Simulation summary

crystal; system; functional; no. of gauche bonds in tails [per cell]; average number of bonds between adsorbate and surface, N_b [per molecule]; mean S_ads–Rh_surf bond length [Å]
pristine (111) facet of Rh; ordered monolayer of the thiol C11H24OS (R-SH → RS* + ½ H2, R = 11-hydroxyundecyl), 4.6 molecules per nm², 2 per cell; rev-vdW-DF2; 0; 3; 2.38